Calculated properties

Si(100)-2×1 with the dangling bond of every dimer atom saturated by one F, etch step (*Si)CF3 + F2(g) → *SiF + CF4(g) (F2 breaking the last C-Si back bond; once the site has reacted with 2 F2; C in place of the reacting Si atom), cell area 1.18 nm² by r2SCAN+rVV10 (remark: may include the relief of strain in an etched pit) -> ΔZPE of reaction (isolated reactants to isolated products) 0.08 eV